First-principles data

| crystal | space group | case | theory | average DOS within approximately ±0.4 eV of the Fermi level [states/eV per atom] | spin polarization P close to the Fermi level [%] | net magnetic moment of the simulation cell (spin only) [μB] | maximum spin magnetic moment on a single atom [μB] |
|---|---|---|---|---|---|---|---|
| Al₃Co | P-3m1, No. 164 | neutral vacancy on the Al sublattice (VAl) (3-fold site), 36-site supercell | r2SCAN meta-GGA | 0.471 | -26.72 | 8.956 | 1.373 |